Simulation summary

ScPdGa, (001) film, about 8 Å thick, with In for the outermost Ga / HSE06 hybrid DFT / DOS within ~0.2 eV of EF 0.551 states/eV per atom
AgSr2 [C2/m, no. 12], (001) surface plane, 7.5 Å thick / HSE06 hybrid DFT / DOS within ~0.2 eV of EF 0.767 states/eV per atom
Ir2CaB2 [Fddd, no. 70] / vdW-DF-cx / DOS within ~0.2 eV of EF 0.168 states/eV per atom
AgMg2Sr, (001)-oriented film, roughly 13 Å in thickness, outermost Mg sites occupied by Zn / DFT (PBEsol) (remark: doubtful) / DOS within ~0.2 eV of EF 0.547 states/eV per atom
SnIn4 [P4/nbm, no. 125], (101) surface plane, 9.2 Å thick / DFT-LDA / DOS within ~0.2 eV of EF 0.419 states/eV per atom
TaS5 [P2_1/m, no. 11], 2D form, 2-layer slab / r2SCAN+D3(BJ) / DOS within ~0.2 eV of EF 0.257 states/eV per atom
Sc2CoIn [P4/mmm] / vdW-DF2 / DOS within ~0.2 eV of EF 0.499 states/eV per atom / avg. Fermi velocity vF 3.788 10⁵ m/s / near-EF spin polarization 5.91 % / largest local spin magnetic moment μ_spin 0.921 Bohr magnetons
Pt3Sn4 [C2/m] / WC / DOS within ~0.2 eV of EF 0.322 states/eV per atom
Ga2Ru2Sc [P4/mbm, no. 127], (100) surface plane, 14.1 Å thick / HSE06 hybrid DFT / DOS within ~0.2 eV of EF 0.275 states/eV per atom
Mn2Fe5Co [R3m] / DFT (PBEsol) / DOS within ~0.2 eV of EF 1.545 states/eV per atom
CoNbGe [Pnma, no. 62], (100) surface plane, 9.4 Å thick / HSE03 / DOS within ~0.2 eV of EF 0.252 states/eV per atom
Mo6Ta [R-3m, no. 166] / r2SCAN meta-GGA / DOS within ~0.2 eV of EF 0.475 states/eV per atom
NiRhY4 [C2/c, no. 15], (110) surface plane, 12.4 Å thick / r2SCAN meta-GGA / DOS within ~0.2 eV of EF 0.986 states/eV per atom
ZnCoFe [I4mm, no. 107], (100) surface plane, 11.4 Å thick / r2SCAN meta-GGA / DOS within ~0.2 eV of EF 0.363 states/eV per atom / near-EF spin polarization -14.11 % / largest local spin magnetic moment μ_spin 3.087 Bohr magnetons
RhLaCa2 [Cmcm, no. 63], (110) surface plane, 7.5 Å thick / HSE06 hybrid DFT / DOS within ~0.2 eV of EF 0.599 states/eV per atom
CaMgYZn [F-43m] / AM05 / DOS within ~0.2 eV of EF 0.770 states/eV per atom / avg. Fermi velocity vF 4.064 10⁵ m/s
Sn3NiPt2La3, (10-10)-oriented film, thickness ≈ 13 Å, indices referred to the ordered cell, Lu substituted for the outermost La / r2SCAN meta-GGA / DOS within ~0.2 eV of EF 0.503 states/eV per atom
Ni2CoRu [R-3m, no. 166] / r2SCAN meta-GGA / DOS within ~0.2 eV of EF 1.199 states/eV per atom / avg. Fermi velocity vF 3.204 10⁵ m/s / near-EF spin polarization -33.02 % / largest local spin magnetic moment μ_spin 1.966 Bohr magnetons
CrW4V5 [P4/mmm, no. 123], (110) surface plane, 8.5 Å thick / vdW-DF-cx / DOS within ~0.2 eV of EF 0.959 states/eV per atom
Ir2Co2NiAl5, (110) film, about 8 Å thick ({101} on the underlying tetragonal axes), with Pt for the outermost Al / r2SCAN meta-GGA / DOS within ~0.2 eV of EF 0.443 states/eV per atom / near-EF spin polarization -8.75 % / largest local spin magnetic moment μ_spin 1.706 Bohr magnetons
RhFe4Zr5 [P4/mmm, no. 123] / HSE06 hybrid DFT / DOS within ~0.2 eV of EF 0.626 states/eV per atom / near-EF spin polarization -19.72 % / largest local spin magnetic moment μ_spin 2.686 Bohr magnetons
Al2PtCa, (11-20)-oriented film, thickness ≈ 9 Å, indices referred to the ordered cell, In substituted for the outermost Al / HISS / DOS within ~0.2 eV of EF 0.407 states/eV per atom
CoPd4Al5 [P4/mmm], (101) surface, 11.6 Å film / HSE06 hybrid DFT / DOS within ~0.2 eV of EF 0.305 states/eV per atom / near-EF spin polarization -0.08 % / largest local spin magnetic moment μ_spin 1.443 Bohr magnetons
VTi2Zr2N5 [I4mm, no. 107], (110) surface plane, 4.4 Å thick / r2SCAN meta-GGA / DOS within ~0.2 eV of EF 0.663 states/eV per atom
Zn3NiPt [C2/c, no. 15], (010) surface plane, 13.6 Å thick / r2SCAN+rVV10 / DOS within ~0.2 eV of EF 0.287 states/eV per atom
InPd4Y5 [P4/mmm, no. 123], (101) surface plane, 13.7 Å thick / HSE06 hybrid DFT / DOS within ~0.2 eV of EF 0.434 states/eV per atom
SnZn2Mg3 [P4/mmm, no. 123] / HSE06 hybrid DFT / DOS within ~0.2 eV of EF 0.294 states/eV per atom
Th2Ge [I4/mcm, no. 140] / r2SCAN+rVV10 / DOS within ~0.2 eV of EF 0.614 states/eV per atom
GaPd2La [P6_3/mmc, no. 194] / DFT (PBEsol) / DOS within ~0.2 eV of EF 0.515 states/eV per atom
TaTiSb [I4/mmm, no. 139], (001) surface plane, 14.3 Å thick / r2SCAN+SOC / DOS within ~0.2 eV of EF 0.701 states/eV per atom
W2Ta5 [R-3m, no. 166], (0001) surface plane, 19.5 Å thick / r2SCAN meta-GGA / DOS within ~0.2 eV of EF 1.027 states/eV per atom
Mo3Nb2Ti [Cmm2, no. 35], (010) surface plane, 11.3 Å thick / HSE03 / DOS within ~0.2 eV of EF 0.985 states/eV per atom